First-principles data

r²SCAN predicts that LuTaB4 (space group Immm) has an absorption cross section per unit volume of a small sphere in water from 400 to 700 nm of 15 μm²/μm³ and an absorption cross section per unit volume of a small sphere in water from 700 to 1350 nm of 4.7 μm²/μm³.
r²SCAN predicts that cubic NaGdRhH6 (space group F-43m) has an absorption cross section per unit volume of a small sphere in water from 400 to 700 nm of 15 μm²/μm³ and an absorption cross section per unit volume of a small sphere in water from 700 to 1350 nm of 20 μm²/μm³.